First-principles data

tetragonal NaSr2MgRe2O9 (#123), (001) slab; DFT-r2SCAN; specific surface energy 1.2 J m-2
SF4 (Fdd2); r2SCAN+rVV10; atomic volume 14 Å^3/atom
rhombohedral CdIn2Cl6 (#146); r2SCAN+rVV10; net magnetization 0.0 μB/atom
cubic Li4RhAu6Si6 (#229); DFT-r2SCAN; net magnetization 0.0 μB/atom
monoclinic Al4Ge3O12 (#12), (20-1) slab; DFT-r2SCAN; specific surface energy 1.3 J m-2
tetragonal MnRhO4 (#113); r2SCAN+U; enthalpy of formation -1.4 eV atom⁻¹
orthorhombic Rb3Cu2ZnF9 (#63); DFT-r2SCAN; net magnetization 0.0 μB/atom
Na2CuNpO4 (Cmmm), temperature: 300; Boltzmann equation in PET-OMat, on a structure that the potential relaxed and DFT didn't; average phonon thermal conductivity at 300 K from Boltzmann transport with an ML potential 2.19 W m⁻¹ K⁻¹; κL along the highest-κL direction (BTE, MLIP, 300 K) 3.05 W m⁻¹ K⁻¹; smallest eigenvalue of κ_lat (ML potential, phonon BTE, T = 300 K) 0.85 W m⁻¹ K⁻¹; ratio of largest to smallest principal lattice thermal conductivity at 300 K from the phonon Boltzmann equation with a machine-learnt potential 3.59; orientation-averaged phonon thermal conductivity at 300 K excluding phonon-isotope scattering (BTE with MLIP force constants) 2.20 W m⁻¹ K⁻¹; mean relative phonon linewidth at 300 K (BTE, machine-learning potential) 6.50 %